Computed values

According to r²SCAN+rVV10, Pt₂GeTe in #26 has a calculated E_gap of 0.0 eV.
At the HSE06 level, BP in R3m shows a calculated E_gap of 2.0 eV. As measured, BP (F-43m) has a band gap of 2.0 eV (298 K).
According to r²SCANh, Mo₂Si₂O₇ in #162 has a calculated E_gap of 2.9 eV.
According to r²SCAN+rVV10, FeHf4S8 in F-43m has a calculated E_gap of 0.0 eV.